Q: What does PBEsol give for a V(Sc)[0] center (12-fold site) in Sc₄PtIn₃ (space group P4/mmm) (32-atom supercell, referenced to the pure elements) (remark: doubtful)?
A: The formation enthalpy is 1.49 eV.

Q: What does MACE-MPA-0 (machine-learned potential) give for a Sᵢ[0] center in Sc₄PSe₂S (space group P2/m) (32-atom supercell, referenced to the pure elements)?
A: The formation enthalpy is 2.15 eV.